DFT (PBE) run on Ba2 Ca1 Se6 W1 (#87) (remark: doubtful) finished: D(E) averaged from about 0.2 eV below to about 0.2 eV above EF = 0.180 states/eV per atom
PET-OMat-S (machine-learned potential) run on B1 Nb1 Ru1 (#189) finished: enthalpy of formation = -0.5 eV/atom
PET-OMAD-S (machine-learned potential) run on GaAlNP (R3m) finished: elastic stiffness c44 = 53.44 GPa, Poisson's ratio (Voigt–Reuss–Hill average) = 0.290, empirical Vickers hardness estimate = 7.926 GPa, isotropic aggregate VP = 6.827 km/s, polycrystalline transverse sound velocity = 3.710 km/s, Debye temperature derived from elastic moduli = 495.0 K
AM05 run on Cr1 N3 Ti2 (#164), on the lattice of Ti2MoN3 finished: net spin moment = 0.4 μB/atom
r2SCAN meta-GGA run on La1 Lu1 Te6, 2D form, -2.4% biaxial strain in its plane (remark: doubtful) finished: work function = 4.7 eV
PET-OMat-S (machine-learned potential) run on Ag1 Al3 Co1 Ni1 (#156) finished: B0 = 133 GPa
rVV10 run on Sn5Cd3O8 (Cm), -1.2% biaxial strain in the (001) plane finished: a = 23.23 Å, lattice constant b = 3.958 Å, lattice parameter c = 6.391 Å, volumetric mass density = 5.996 g/cm³, mean NN distance = 2.151 Å, minimum first-shell distance around Cd = 2.246 Å
DFT (PBE) run on VNiB2 (Pnma) finished: largest atomic spin magnetic moment = 0.000 Bohr magnetons
SevenNet-l3i5 (machine-learned potential) run on Cu1 N2 Rb1 Sc1 (#115), +3% uniaxial strain along [100] finished: atomic volume = 19 A^3/atom
DFT (PBE) run on Cr1 Mo1 N2 (#156), -1% uniaxial strain along [1-100] finished: atomic volume = 9 A^3/atom
DFT (PBE) run on Al2 Si2 Y1 (#164), +2.4% uniaxial strain along [1-100], other dimensions held finished: D(E) averaged from about 0.2 eV below to about 0.2 eV above EF = 0.318 states/eV per atom, strain energy per atom = 4.512 meV per atom, uniaxial stress (+ tensile, − compressive) = 2.953 GPa
DFT (PBE) run on hafnium dioxide (#137), +1% biaxial strain in the (001) plane finished: lowest optical phonon frequency at Γ (imaginary shown as negative) = -44.39 1/cm
PET-OMAD-S (machine-learned potential) run on zirconium germanate (#119) finished: Hill shear modulus = 55.61 GPa, aggregate Young's modulus Y (VRH) = 151.1 GPa, elastic stiffness c11 = 299.6 GPa, elastic stiffness c12 = 105.1 GPa, elastic stiffness c13 = 135.2 GPa, elastic stiffness c33 = 251.6 GPa
AM05+U run on Bi3 Eu1 (#123), -0.75% biaxial strain in the (001) plane finished: D(E) averaged from about 0.4 eV below to about 0.4 eV above EF = 0.524 states/eV per atom, largest atomic spin magnetic moment = 6.766 Bohr magnetons
DFT (PBEsol) run on hcp copper finished: a = 2.514 Å, lattice parameter c = 4.151 Å, volumetric mass density = 9.290 g/cm³, mean NN distance = 2.514 Å, minimum first-shell distance around Cu = 2.514 Å, longest center-to-vertex distance in the Cu coordination polyhedron = 2.532 Å; vs measured: Cu (fcc, Fm-3m): density 8.933 g/cm³ (293 K, X-ray)
rev-vdW-DF2 run on B6 N5 Sb1 (#155) finished: atomic volume = 11 A^3/atom
SevenNet-0+D3(BJ) (machine-learned potential) run on Cd1 O2 Sn1 (#99), at 0.5 GPa finished: atomic volume = 15 A^3/atom
PET-OMAD-S (machine-learned potential) run on As1 In4 P1 Sb2 (#160) finished: elastic stiffness c44 = 18.92 GPa
PBEsol+D3(BJ) run on Ga2 Se1 Te1 (#187), -0.8% uniaxial strain along [1-100] finished: strain energy per atom = 0.460 meV per atom, uniaxial stress (+ tensile, − compressive) = -0.638 GPa
DFT (PBE) run on GaAlN2 (P3m1) finished: a = 3.172 Å, lattice parameter c = 5.143 Å, volumetric mass density = 4.621 g/cm³, mean NN distance = 1.922 Å
PET-MAD-S 1.6 (machine-learned potential) run on Cd3 S3 Se1 Zn1 (#6), +2.25% uniaxial strain along [010] finished: strain energy per atom = 2.026 meV per atom, uniaxial stress (+ tensile, − compressive) = 1.169 GPa
PET-MAD-S 1.6 (machine-learned potential) run on Ba1 Br1 N1 Sr1 (#160), +2.4% uniaxial strain along [0001] finished: atomic volume = 27 A^3/atom
r2SCAN meta-GGA run on Pb2ZnSeTe2 (P3m1) finished: enthalpy of formation = -0.5 eV/atom
DFT-LDA run on SnSiO4 (Cmmm) (remark: without LO-TO splitting) finished: ω_max(Γ) = 848 1/cm